First-principles data

When the TiN gate on 2.35-nm-thick HfO₂ and 0.4-nm-thick SiO₂ with 3 oxygen-plane and 4 contact-plane vacancies, a capping plane containing 1 Sc and 2 Zr, and a second plane containing 1 C is calculated with Tsu-Esaki tunnelling with the PBEsol/HSE06 barrier and PBEsol band mass, the base-10 logarithm of the gate leakage current density is -5.98 A/cm².
When the WC gate on 2.1-nm-thick HfO₂ and 0.5-nm-thick SiO₂ with a capping plane containing 1 Sc and an oxygen plane containing 3 C is calculated with Tsu-Esaki tunnelling with the PBEsol/HSE06 barrier and PBEsol band mass, the base-10 logarithm of the gate leakage current density is -5.35 A/cm².